PBEsol gives a (11-20)-oriented surface of dicobalt nitride (Co2N) in P-31m (6.9 Å film) (remark: doubtful) a work function of 4.42 eV.

SevenNet-0 (machine-learned potential) gives the (11-20) surface of MgHf2C in R-3m (8.1 Å film) a surface energy of 1.69 J/m2.

HSEsol gives Mg2PtPd3 in Cmmm a density of states within about 0.2 eV of the Fermi level of 0.295 states/eV per atom.

rVV10 predicts that a Sb atom occupying a S lattice site (Sb_S) (site 4 of 4) in V2TaMoS8 in P-6m2 (1 in 24) has a substitution energy of 2.29 eV.